First-principles data

Compound  Symmetry  Functional  Remark  ZnAl2O4–MgAl2O4 mixing energy (Fd-3m endmembers as reference) [meV/atom]
cubic ordered Mg0.5Zn0.5Al2O4  F-43m  HSE06+D3(BJ)  doubtful: it includes the strain energy of another functional's geometry  -1.222